Calculated properties

| crystal | system | functional | remark | result |
|---|---|---|---|---|
| amorphous Ga-Zn oxide (Ga:Zn = 1:1) | O atom (bonded to 1 Ga and 2 Zn; 3.45 Å from the defect) at interstitial H (charge +1; as a hydroxyl; nearest metals Ga at 2.4 Å, Zn at 2.6 Å, Ga at 3.2 Å, Zn at 3.4 Å and Zn at 3.6 Å) | r²SCAN | not checked against measurements; a learned potential made the glass; includes a lasting rearrangement of the glass; without the cell's charged background, about 0.2 eV higher per unit of positive charge; with the core hole its sign may differ | O 1s XPS binding energy shift (initial-state approximation) referenced to the mean of all O sites in the defect-free film -0.51 eV; ΔE$_{B}$(O 1s, initial state) with respect to the same site in the defect-free cell -0.01 eV |
| amorphous SiO2 with 4.1 OH per nm² | gain peak (mostly the antisymmetric C-H stretch of CH2 bonded to two C) in the infrared difference spectrum (after less before, reacting groups only, field normal to the surface, 20 cm-1 line width) of the step O-H* + SiMe3(NC4H8) → O-SiMe2(NC4H8)* + CH4, 1.5 nm² cell | r²SCAN+rVV10 | not checked against measurements; one small patch, and a learned potential made the glass; the product may have lower forms | per-cell gain in infrared absorption intensity, given as that of one equally tall line 22 km/mol |